First-principles data

compound & case & functional & remark & result \\
\hline
amorphous In-Ga oxide (In:Ga = 3:1) & O atom (bonded to 2 In and 1 Ga at 1.90 to 2.29 Å), defect-free, quenched sample 6 & LAK on r²SCAN geometries & such values missed their lab check; a learned potential made the glass & nuclear quadrupole coupling constant C_Q of ¹⁷O 4.31 MHz \\
am-In₂O₃ & O atom (bonded to 3 In at 2.14 to 2.15 Å), defect-free, melt-quenched sample 7 & r²SCAN with semicore states & such values missed their lab check; a learned potential made the glass; the sign means little, as η is near 1 & nuclear quadrupole coupling constant C_Q of ¹⁷O 3.42 MHz \\
hydroxylated monoclinic HfO₂(-111) (2.3 terminal and 2.3 bridging OH per nm²) with OH replaced by Br at 3.1 per nm² & recoil ejection of Br from the surface, T = 0 K, cell area A = 1.31 nm², outward recoil ⊥ surface, Br bound to 2 substrate Hf atoms, height −0.29 Å relative to the topmost atom & HSE06 on r²SCAN geometries & not checked against measurements & vertical dissociation energy for removing a neutral bromine atom at fixed geometry 4.96 eV \\
non-crystalline In-Zn oxide of metal composition In:Zn = 1:3 & Zn atom (bonded to 4 O; 3.87 Å from the defect) at an O vacancy (charge 0; the missing O was bonded to 2 In and 1 Zn; nearest metals In at 2.0 Å, In at 2.1 Å, Zn at 2.6 Å, Zn at 2.8 Å and Zn at 3.4 Å) & DFT (r2SCAN) & not checked against measurements; a learned potential made the glass; it may ionize in a larger cell; with the core hole its sign may differ & ΔEB(Zn 1s, initial state) with respect to the pristine-film Zn average 0.19 eV; initial-state Zn 1s core-level shift (CLS) from the same atom's binding energy in the pristine structure 0.12 eV \\
ZrO₂ (polar orthorhombic, No. 29) doped with Mg and W on 6.25% and 6.25% of the cation sites respectively & no applied stress, one SQS realization with cell contents Zr₂₈Mg₂W₂O₆₄ & r²SCAN+rVV10 & - & density ρ 6.177 g/cc; effective polar phonon wavenumber 299 cm-1 \\
anatase TiO₂ supercell of 12 formula units containing 4 V substituted for Ti and 1 Ti vacancy & lowest-energy configuration found, zero stress, space group P1, axes of the ideal anatase cell with a ≤ b & DFT-LDA & not checked against measurements; includes local shifts around the defects & mean polar off-centring of titanium along the a axis 0.010 Å; polar displacement parallel to b averaged over titanium sites 0.009 Å; site-averaged Ti polar displacement δc 0.010 Å \\
amorphous InGaZnO_x (In/Ga/Zn molar ratio 3/2/1) & In atom (with a share of the trapped electrons; neighbours O at 2.15, 2.17, 2.29 and 2.44 Å; nearest metal Zn at 2.75 Å; 3.81 Å from the defect) at interstitial H (charge -1; as a hydroxyl; nearest metals Zn at 2.4 Å, Ga at 2.4 Å, Ga at 2.5 Å, Ga at 2.7 Å and In at 2.9 Å) & HSE06 on r²SCAN geometries & such values missed their lab check, which had only other elements; a learned potential made the glass; metals trap two of the electrons, and in HSE06 such forms are almost never as stable as charge +1; includes a lasting rearrangement of the glass & ¹¹⁵In NMR quadrupolar coupling parameter C_Q -252 MHz; asymmetry parameter of the nuclear quadrupole interaction 0.12 \\
(-111) surface of β-ZrF₄ & reaction Zr(Me2amd)3* + F* → Zr vacancy + ZrF(Me2amd)3(g) (Me2amd = N,N'-dimethylacetamidinate) at a top Zr atom (originally bonded to 6 F), lateral cell area of 1.80 nm² & RPBE//r²SCAN+rVV10 & not checked against measurements & ΔE_des of the etch product -0.60 eV \\